Calculations on sphalerite-type AlN with Be and Hf occupying 4.17% and 4.17% of the cation sublattice, respectively (relaxed lattice parameters and positions (zero stress), one Al44Be2Hf2N48 SQS, no configurational averaging) with HSE06 on r2SCAN+rVV10 geometries (remark: not checked against measurements) yield an energy above the wurtzite phase of 66.8 meV per formula unit.
Calculations on the reaction HfCp(NMe2)3 → C11H22HfN3* + H* (by C-H scission; HfCp(NMe2)3 = (cyclopentadienyl)tris(dimethylamido)hafnium) at a full inhibitor layer of ethanol (bound by EtOH → C2H5O* + ½ H2; 5.7 per nm²), less one molecule per cell, on Ru(0001) (clean surface) (surface cell area 1.57 nm²) with r2SCAN+rVV10 (remark: an unconfirmed saddle; the inhibitors move aside, over an unknown barrier) yield a d(C–H) of the reacting pair at the TS of 1.68 angstrom, a d(H–Ru) of the reacting pair at the TS of 1.71 angstrom and a d(C–Ru) of the reacting pair at the TS of 2.37 angstrom.
With DD-PBE0 on HSE06 geometries, we obtain for Fe in an interstitial position in beta-N4Si3 in P6_3/m (charge +2, spin 2, about Ci symmetry, nucleus: Si with 4 N at 1.70 to 1.77 Å, 2.83 Å from the atom with the most spin, mean of 2 alike, the lower in isotropic coupling's size of 2 such) (remark: the isotropic part lacks core polarization) a ²⁹Si Fermi contact term of 0.20 MHz and an anisotropic part b of the silicon-29 hyperfine interaction (where A∥ = a + 2b) of -0.64 MHz.
With ωB97M-V//ωB97X-D3(BJ), we obtain for gaseous Ru(CNMe)⁻ (anion of: (methyl isocyanide)ruthenium) a GS spin multiplicity of 2.
Calculations on tetrakis(dimethylamido)hafnium adsorbed on a full inhibitor layer of trimethoxy(propyl)silane (bound by Si(nPr)(OMe)3 + H* → SiC5H13O2* + CH4O; 1.8 per nm²), less one molecule per cell, on TiN(111) capped by 1 ML O in the next-layer N positions, with one in three O bearing H (surface cell area 1.62 nm²) with rev-vdW-DF2//r2SCAN+rVV10 (remark: not checked against measurements) yield a molecular adsorption energy (negative if bound) of -0.90 eV.
Calculations on a N-for-O substitution in cubic O3Y2 (charge +2, spin 1/2, about C1 symmetry, nucleus: O with 1 N at 1.38 Å and 3 Y at 2.27 to 2.57 Å, 1.38 Å from the atom with the most spin) with DFT-HSE06 yield a principal component of A(¹⁷O) with the smallest absolute value of 16.3 MHz, an oxygen-17 hyperfine interaction tensor eigenvalue with the middle absolute value of 19.1 MHz, an oxygen-17 hyperfine interaction tensor eigenvalue farthest from zero of -108 MHz and a core-polarisation term of the isotropic ¹⁷O HFCC of 34.1 MHz.
With DFT-r2SCAN, we obtain for polar orthorhombic (Pca21) Hf0.5Zr0.5O2 with La on 3.12% of the cation sites and Ta on 3.12% of the cation sites (stress-free, one quasi-random Hf15Zr15LaTaO64 cell, uniform polarization reversal with the polar and spacer layers swapping roles) (remark: not checked against measurements) an energy of the switched state relative to the initial state, with the dopant sites unchanged of -0.1 meV per formula unit and a spontaneous polarization P_s (half the switched charge along c) of 50.7 μC/cm2.
Calculations on the transition state of the gas-phase ligand exchange Ir(acac)(CO)2 + SiH3N(CH3)2 → Ir(N(CH3)2)(CO)2 + SiH3OC(CH3)(CHC(CH3)(O)) (singlet path, step 1 of 2; acac: acetylacetonate) with ωB97X-D3(BJ) yield a length of the Ir–O bond that is cleaved in the reaction of 2.06 angstrom, a Mayer bond order of the reaction's scissile Ir–O bond of 0.39, a length of the Si–N bond that is cleaved in the reaction of 1.90 angstrom, a Mayer bond order of the reaction's scissile Si–N bond of 0.76, an Ir-N internuclear distance for the bond formed in going from reactants to products of 2.10 angstrom and a Mayer bond order of the Ir–N bond formed in the reaction of 0.47.
Calculations on CH3CHCH2 on Ir(211) with rev-vdW-DF2 (remark: this method missed its lab check on binding energies) yield a G_ads (harmonic), 10 Pa, 200 °C of -0.71 eV, a G_ads (harmonic), 10 Pa, 300 °C of -0.45 eV and a G_ads (harmonic), 10 Pa, 400 °C of -0.18 eV.
Calculations on the etch step (*Ge)(*GeCl)(*Si)SiCl → the surface without it + SiCl2(g) (SiCl2 leaving, with its neighbour's Cl) on Si0.5Ge0.5(100) 2×1 with a single Cl bonded to each dimer atom (1.22 nm² supercell) with r2SCAN+rVV10 (remark: this method missed its lab check on desorption; for the first to leave a perfect terrace; one random arrangement of the alloy; other bonds change too) yield an E_rxn to the isolated products of 4.35 eV.
With DFT-r2SCAN, we obtain for an In atom (bonded to 6 O; 3.71 Å from the defect) at an O vacancy holding one H (charge +1; as H on metal; the missing O was bonded to 1 In and 2 Zn; nearest metals Zn at 1.5 Å, Zn at 1.6 Å, In at 2.5 Å, Ga at 2.9 Å and Zn at 3.4 Å) in amorphous InGaZnO4 of low density (5.53 g/cm³) (remark: such values missed their lab check, which had only other elements; a learned potential made the glass; the sign means little, as η is near 1) a QCC C_Q for In-115 of 152 MHz and an asymmetry η_Q of the quadrupole coupling tensor of 0.94.
Calculations on a single Ti adatom on bare GaN(10-10) with HSE06+D3(BJ)//r2SCAN+rVV10 (remark: the same calculation in r2SCAN+rVV10 missed its lab check on metal adatoms; the adatom is metastable, as it's lower once it enters or rearranges the surface) yield an E_ad, free-atom reference (negative for exothermic adsorption) of -4.100 eV.
With rev-vdW-DF2, we obtain for SiI* on Si-terminated NiSi2(111) a shortest Si(adsorbate)–Si(surface) bond length of 2.44 angstrom, a minimum bond length from adsorbed-species silicon to surface nickel of 2.50 angstrom, a minimum bond length from adsorbed-species iodine to surface silicon of 2.79 angstrom and an intra-adsorbate Si–I bond length of 2.71 angstrom.
With DFT-r2SCAN, we obtain for polar orthorhombic (Pca21) Hf0.5Zr0.5O2 with Y on 6.25% of the cation sites and compensating vacancies on 1.56% of the O sites ((001) film, -1% biaxial strain, Hf15Zr15Y2O63 SQS cell, homogeneous polarization switching via Pbcm with O crossing the cation planes) (remark: the same calculation in r2SCAN+rVV10 missed its lab check; real films switch at far lower fields) an intrinsic coercive field from the maximum slope of the switching path, forward of 18.2 MV/cm and an intrinsic E_c from the steepest slope of the path (backward) of 17.6 MV/cm.
With PBEsol + Landauer transport, we obtain for the CsCl-type RuAl(110) / MnP-type NiSi(010) junction (listed from the bottom up, matched at 9:4 surface cells, strained by up to 2%, each crystal's close-packed rows turned from the last one's by 9°) (remark: the same calculation in r2SCAN missed its lab check on sharp joins of pure metals; an idealized interface; a lower structure may exist) an areal resistance of 2.14 fΩ m², a mean electron reflection coefficient for incidence from the bottom RuAl layer of 78.2 %, a mean electron reflection probability for incidence from the upper NiSi of 47.8 % and an area-normalised Landauer conductance, G/A of 0.2941 ×10¹⁵ S/m².
With r2SCAN+rVV10//rev-vdW-DF2, we obtain for the reaction Mo(acac)2* → Mo(acac)* + acac* on Mo(321) (acac: acetylacetonate) (remark: this method puts whole depositions too far uphill) an energy of reaction with all species adsorbed separately of -0.92 eV.
With rev-vdW-DF2//r2SCAN+rVV10, we obtain for the reaction Hf(hfac)4* + 4 H* (on O) → Hf vacancy holding 4 H + Hf(hfac)4(g) at a top Hf atom (originally bonded to 6 O) on bare (-111) surface of monoclinic HfO2 (1.31 nm² supercell) (remark: not checked against measurements; a state may be metastable; crowded by its periodic images) a ΔE_des of the etch product of 2.32 eV.
With r2SCAN+rVV10, we obtain for a PbTiO3(001) thin-film capacitor (polar tetragonal P4mm phase) with Ir-terminated IrAl(001) electrodes at zero bias (short circuit) (thickness 17 cation planes, terminated by PbO, IrAl in the CsCl structure strained to match the ferroelectric, abrupt junctions, single-domain state, plane 1 at the interface that P points away from) (remark: not checked against measurements; the electrode is strained by up to 8.3%) a DOS(E_F) of cation plane 13 of 3.5e-05 per eV per cation, a DOS(E_F) of cation plane 14 of 0.00084 per eV per cation, a DOS(E_F) of cation plane 15 of 0.0013 per eV per cation, a DOS(E_F) of cation plane 16 of 0.024 per eV per cation and a DOS(E_F) of cation plane 17 of 0.054 per eV per cation.
With DFT-r2SCAN, we obtain for an O atom (bonded to 4 In at 2.22 to 2.47 Å) in In2O3 (amorphous) (non-defective cell, melt-quench realization 4) (remark: such values missed their lab check; a learned potential made the glass) a ¹⁷O NMR quadrupolar coupling parameter C_Q of -2.74 MHz and an asymmetry η_Q of the quadrupole coupling tensor of 0.83.
With B3LYP-D4/C-PCM, we obtain for the third transition state in the aqueous cleavage of the B-N bond of B(OH)2-NHSiH3 (a cluster model of SiBN) by water (helped by H3PO4) (3 further explicit waters, etchant at 1 mol/L, associative path; at this point: B-N breaks) an internuclear distance of the scissile B–N bond to the leaving group of 2.200 angstrom and an unsigned wavenumber of the imaginary mode of 216 cm-1.
Calculations on Ni2Si in Pnma (stoichiometric crystal) with RPBE + transition-state theory with r2SCAN vibrations (remark: the same calculation in r2SCAN missed its lab check on diffusion in compounds; a lower path may exist) yield a diffusion activation energy Q of Ni along [010] for net transport, not tracer diffusion, at 300 °C of 1.61 eV, a log₁₀ of the b-axis Ni diffusivity for net mass transport (not the tracer diffusivity) in cm²/s at 100 °C of -24.0, a log₁₀ of the b-axis Ni diffusivity for net mass transport (not the tracer diffusivity) in cm²/s at 300 °C of -16.4 and a log₁₀ of the b-axis Ni diffusivity for net mass transport (not the tracer diffusivity) in cm²/s at 400 °C of -14.3.
With ωB97M-V/SMD//B3LYP-D4, we obtain for the InCl2(H2O)-PH2 + H2O2 reaction in water (In–P bond oxidation, cluster model of InP) (extra explicit H2O: 3, etchant: 1 mol/L, reaction type: multistep oxidation) (remark: this method missed its lab check; includes the metal's uptake of water; the metal may hold too few waters) a Gibbs free energy of the reactant complex relative to the separated reactants at 25 °C of 14.2 kJ mol⁻¹, a Gibbs free energy of the first transition state (H transfer) relative to the separated reactants at 25 °C of 93.2 kJ mol⁻¹, a Gibbs energy of the first intermediate relative to the separated reactants (with the bond whole and no new group other than water on the metal, 25 °C) of 33.7 kJ/mol, a ΔG(TS2, In–O formation + H transfer) vs. separated reactants at 25 °C of 86.5 kJ mol⁻¹, a Gibbs free energy of the second intermediate (bond intact, new non-water ligand on the metal) relative to the separated reactants at 25 °C of 27.6 kJ mol⁻¹ and a relative Gibbs energy of the post-reaction complex (25 °C, separated reactants as zero) of -325.9 kJ mol⁻¹.
Calculations on the nickel–cesium neutral-atom pair in isolation (classical trajectories on the repulsive branch of the lowest potential curve found, at the stated c.m. energy) with scalar-relativistic MP2 (remark: not checked against measurements; less sure, as one determinant describes the pair poorly; far from CCSD(T), as second order isn't enough) yield a σ_m at 100 eV of 4.28 Å², a σ_m at 300 eV of 2.78 Å², a σ_m at 1000 eV of 1.57 Å² and a σ_m at 3000 eV of 0.830 Å².
Calculations on the gas-phase dissociative ionization e⁻ + CH3CO → CMe + O⁺ + 2 e⁻ (parent molecule: acetyl radical) with ωB97M-V//ωB97X-D3(BJ) (remark: not checked against measurements) yield a minimum energy thermochemically required for the reaction at 0 K of 21.58 eV.
With r2SCAN+rVV10, we obtain for polar orthorhombic (Pca21) Hf0.5Zr0.5O2 with La on 6.25% of the cation sites and compensating vacancies on 1.56% of the O sites (clamped to the polar phase's (111) plane at -2% biaxial strain, in its own lowest orientation, one quasi-random Hf15Zr15La2O63 cell) (remark: not checked against measurements) a smallest of the three pseudocubic lattice parameters of 5.035 angstrom, an intermediate axis length of the pseudocubic unit cell of 5.090 angstrom and a largest pseudocubic lattice parameter of 5.233 angstrom.
Calculations on the aqueous conversion of [Sr(H3SiO4)(H2O)6]⁺ (distorted dodecahedral, singlet, ligand bound by 1 O and 1 OH, protonated at O ×2 and coordinated O) to [Sr(H3SiO4)(H2O)6]⁺ (pentagonal bipyramidal, singlet, ligand bound by 1 O, protonated at O ×3) (ligand, in any protonation state: silicate) with PBE0-D3(BJ)/SMD//B3LYP-D4 with no outer waters (remark: not checked against measurements) yield a standard ΔG at 25 °C of 4.1 kJ mol⁻¹.
Calculations on the gas-phase dissociative ionization e⁻ + ClCO → CCl + O⁺ + 2 e⁻ with B2GP-PLYP-D3(BJ)//ωB97X-D3(BJ) (remark: not checked against measurements) yield a minimum energy thermochemically required for the reaction at 0 K of 20.87 eV.
Calculations on the Cu vacancy on Al/Cu-terminated D513 Cu2Al3(10-10) (most stable bulk-truncated termination) with PBEsol + transition-state theory with r2SCAN vibrations (remark: the same calculation in r2SCAN missed its lab check on pure metals' adatoms; its lowest form is Cu vacancy plus Al on Cu's site plus Cu on Al's site; this ideal face wouldn't be stable in equilibrium) yield a log10 of the surface-defect hopping diffusivity in cm²/s at 300 °C, parallel to [010] of -14.9.
With DFT (LDA), we obtain for Ruddlesden-Popper Sr3Ti2O7 with Ti-site Zr substitution (x = 1/2 per formula unit) (stress-free, space group C2, the ideal Ruddlesden-Popper cell's axes a ≤ b, single domain at 0 K and fixed strain) (remark: the same calculation in r2SCAN+rVV10 missed its lab check; functionals disagree over twofold along one direction; the cell is polar, so this may be a frozen ferroelectric's response; its symmetry isn't settled) a minimum eigenvalue of the total (electronic + ionic) dielectric tensor of 25.7, a second-largest eigenvalue of the total (electronic + ionic) dielectric tensor of 131 and a largest eigenvalue of the static dielectric tensor of 138.
Calculations on the gas-phase dissociative electron attachment e⁻ + HfCl3(NH2) → HfCl3 + NH2⁻ with PBE0-D3(BJ)//ωB97X-D3(BJ) (remark: not checked against measurements) yield a minimum energy thermochemically required for the reaction at 0 K of 4.00 eV.
With r2SCAN+rVV10, we obtain for the reaction Ga(CH3)3(g) → Ga(CH3)2* + CH3* (dissociative adsorption) at two neighbouring top atoms (bare Si and bare Si) on H-terminated Si(111) except at the reaction site (1.15 nm² supercell) a Ga-Si internuclear distance across the new bond in the optimized product structure of 2.41 angstrom and a C-Si internuclear distance across the new bond in the optimized product structure of 1.89 angstrom.
Calculations on an inhibitor layer of dichlorodimethylsilane (bound by SiMe2Cl2 + H* → SiC2H6Cl* + HCl) on amorphous SiO2 surface bearing 4.1 OH groups per nm² (surface cell area 1.45 nm²) with HSE06-D3(BJ)//r2SCAN+rVV10 (remark: r2SCAN+rVV10 missed its lab check on layers' densities and losses; one patch of a glass that a learned potential made; the slab has a lower form; this layer may not form) yield a number of molecules per unit area at saturation (until sites run out or further molecules gain over 0.7 eV less than the first) of 2.8 molecules per nm².